r²SCAN run on HfZr2Ti2N5 (R3m), +0.8% biaxial strain in the (0001) plane finished: density of states within about 0.2 eV of the Fermi level = 0.357 states/eV per atom, energy relative to the unstrained cell = 2.160 meV/atom, mean in-plane stress, positive in tension = 3.860 GPa
PBEsol+D3(BJ) run on Ca3CSe (Pm-3m, cubic) finished: bulk modulus = 51 GPa